DFT results

AgZnNbO4 in I-4, No. 82, ε_biax = +0.75% in the (001) plane / hybrid DFT (HSE06) / strain component in the direction normal to (001) -1.025 %
V5Ru4Co in P4/mmm, -0.75% biaxial strain in the (001) plane / DFT (r2SCAN) / strain component in the direction normal to (001) 0.868 %
La4Ni6Au2SiGe7 in I-42m, No. 121, ε_biax = +1% in the (001) plane / DFT (r2SCAN) / strain component in the direction normal to (001) -1.002 %
W2Ir4CuNi in P4/nmm, No. 129, ε_biax = +1.5% in the (001) plane / DFT (r2SCAN) / strain component in the direction normal to (001) -1.672 %